vdW-DF2 run on La4AuBr5 (#12) (remark: doubtful: it includes the strain energy of another functional's geometry) finished: formation energy from the elements = -1.72 eV/atom
r2SCAN+D3(BJ) run on Cs2PtSSe (Imm2), neutral S-on-Se antisite, 35-atom cell, from the pure elements (remark: doubtful: it includes the strain energy of another functional's geometry) finished: formation energy E_f = -0.17 eV
DFT-HSE06 run on MnOF2 (P21/c) finished: largest single-site spin moment (m_max) = 4.109 μB
DFT-r2SCAN run on YSc2ZrSb2 (#107) finished: lattice parameter a = 4.224 angstrom, c-axis lattice parameter = 16.16 angstrom
DFT (LDA) run on In2BiSe3S (C2/m) (remark: doubtful: it includes the strain energy of another functional's geometry) finished: formation energy from the elements = -0.44 eV/atom
DFT-r2SCAN run on Mn3Zn2Ga2 (C2/m) finished: magnetic moment per atom = 1.34 Bohr magnetons per atom
DFT (LDA) run on Ir4RhAl5 (P4/mmm), (110) surface, 6.3 Å film finished: work function = 5.15 eV
PBEsol+D3 run on Al2B4N5P (#146) finished: electron band mass = 0.80 m0